According to r²SCAN, Cd on the Ga site adjacent to As on the N site (CdGa–AsN) in hexagonal GaN (charge +1) (remark: such values missed their lab check) has an initial-state N 1s binding-energy shift from the perfect crystal (mean over 3 atoms 2.6 Å from the defect's centre) of 0.27 eV, an initial-state N 1s binding-energy shift from the perfect crystal (one atom 3.9 Å from the defect's centre) of 0.69 eV and an initial-state N 1s binding-energy shift from the perfect crystal (mean over 3 atoms 4.3 Å from the defect's centre) of 0.63 eV.
According to r²SCAN, antisite Si on the N sublattice adjacent to Mg on the Si site (SiN–MgSi) in beta-Si3N4 (charge +3, on the N site with 3 Si at 1.73 to 1.74 Å) (remark: such values missed their lab check) has an initial-state N 1s binding-energy shift from the perfect crystal (one atom 2.4 Å from the defect's centre, the lower in value of 2 sorts there) of 2.25 eV, an initial-state N 1s binding-energy shift from the perfect crystal (one atom 2.4 Å from the defect's centre, the higher in value of 2 sorts there) of 2.31 eV, an initial-state N 1s binding-energy shift from the perfect crystal (one atom 2.5 Å from the defect's centre) of 1.80 eV, an initial-state N 1s binding-energy shift from the perfect crystal (one atom 2.6 Å from the defect's centre) of 1.75 eV, an initial-state N 1s binding-energy shift from the perfect crystal (one atom 3.0 Å from the defect's centre) of 1.40 eV and an initial-state N 1s binding-energy shift from the perfect crystal (one atom 3.1 Å from the defect's centre, the lower in value of 2 sorts there) of 1.38 eV.